r²SCAN with HSE06 band edges gives the Hf3Si–ZrO2 interface (remark: a learned potential made the glass; doubtful) a hole barrier of 4.207 eV.